| formula | space group | functional | main component V_zz of the EFG tensor at Ba [×10²¹ V/m²] | electric field gradient asymmetry η at the barium nucleus | unsigned quadrupole coupling constant (QCC) of Ba [MHz] | maximum barium nuclear quadrupole resonance (NQR) frequency [MHz] | main component V_zz of the EFG tensor at Mg [×10²¹ V/m²] | electric field gradient asymmetry η at the magnesium nucleus |
|---|---|---|---|---|---|---|---|---|
| Ba2Mg3Cd | P63/mmc | r2SCAN meta-GGA | 2.17 | 0.00 | 12.4 | 6.18 | -0.06 | 0.49 |